We ran TASK on H_i near the SiO2/Si(001) interface in model 2 (depth 7.3 Å in Si (interface 1), bonded to 2 Si in charge state +1 and to 1 Si in charge state -1) (remark: one site in one model; a metastable level in HSE06; its depth differs with its charge; the same calculation in HSE06 missed its lab check) and found that its transition level above valence band of Si (0/-1) is 0.58 eV.